With r²SCAN, we obtain for VMnSi in P6̄2m, hexagonal a mean Bader basin volume (V) of 10.5 Å³, a mean Bader basin volume (Mn) of 11.9 Å³ and a mean Bader basin volume (Si) of 15.8 Å³.